First-principles data

crystal; space group; system; method; work function [eV]
platinum telluride (Pt3Te8); R-3; (0001) surface plane, 7.2 Å film; LDA; 4.9